Computed values

[r2SCAN+rVV10] free-standing monolayer 1H-MoS2 with a 21.8°, S-S-bonded 5-7 tilt boundary and one adsorbed Al atom, relaxed adsorption geometry (remark: the spin state depends on the k-mesh): Hirshfeld moment on Al = 0.01 Bohr magnetons, total magnetic moment = 3 Bohr magnetons